Computed values

Formula	Symmetry	Functional	Remark	Formation energy [eV per atom]
GdTeCl	P4/nmm, tetragonal	HSE06	-	-2.0
Si3C2Ge	I-4m2, tetragonal	PET-MAD-S 1.6 (machine-learned potential)	-	0.1
RbHI2	I4/mcm, tetragonal	PBEsol	-	-0.9
MgScAlO4	Imma	LAK	doubtful: it includes the strain energy of another functional's geometry	-3.4
MoSiC2	R3m, rhombohedral	LDA	-	0.3
Zn2HgBiI3	Pm	LDA	doubtful: it includes the strain energy of another functional's geometry	-0.4
Ca2NF	R-3m, rhombohedral	PET-MAD-S 1.6 (machine-learned potential)	-	-2.3
GaSc2In3N6	P3m1	PBEsol	-	-0.6
Sc2Ga2AlAs5	I-4m2, tetragonal	HSE06	-	-0.7
Co3In2Ge2	Immm, orthorhombic	r2SCAN	-	0.1
K2NaSb	F-43m	RPA@r²SCAN	-	-0.5
HfTi2Zr6Ag3	Cmmm, orthorhombic	PET-MAD-S 1.6 (machine-learned potential)	doubtful: it relaxed to a cell whose proportions differ from the given one's by over 8%	0.0